orthorhombic Ge1 In3 O6 (Cmc21, #36) | r2SCAN + spin-orbit coupling (remark: The undoped crystal's own electrons and holes change the coefficient by 10 μV/K or more up to 10²¹ per cm³ at 300 K, up to 10²¹ at 600 K and up to 10²¹ at 900 K, and the second set's often at heavier doping and lower temperature too. Those values, of which some even have their sign reversed, hang on the overlap, and on giving electrons and holes the same relaxation time. r2SCAN can close a real gap. HSE06 gives these bands no gap) | undoped conductivity σ along lattice vector a divided by scattering time τ at 300 K 160 ×10¹⁸ per Ω m s | undoped conductivity σ along lattice vector a divided by scattering time τ at 600 K 160 ×10¹⁸ per Ω m s | undoped conductivity σ along lattice vector a divided by scattering time τ at 900 K 150 ×10¹⁸ per Ω m s | σ_b/τ (undoped, 300 K) 170 ×10¹⁸ per Ω m s | σ_b/τ (undoped, 600 K) 170 ×10¹⁸ per Ω m s | σ_b/τ (undoped, 900 K) 170 ×10¹⁸ per Ω m s